DFT results

| formula | method | remark | nearest-neighbor H distance at the lowest-energy site [angstrom] | adatom z coordinate at its ground-state site, with the clean surface's topmost atom at z = 0 [angstrom] | Bader partial charge at the energetically preferred site [e] | adatom spin moment magnitude (Hirshfeld) at the preferred adsorption site [Bohr magnetons] |
|---|---|---|---|---|---|---|
| a single Pt adatom on TiN(111), with a full layer of NH in the places of the next N | r2SCAN+rVV10 | a lower site may have been missed; the adatom is metastable, as it's lower once it enters or rearranges the surface; it has partly or wholly broken a bond of the surface; an idealized termination | 1.51 | 1.64 | -0.45 | 0.00 |